DFT results

Sr₃Li₄As₂P₂ (Immm) / hybrid DFT (HSE06) / calculated least direct gap: 0.95 eV / calculated band gap with spin-orbit coupling: 0.63 eV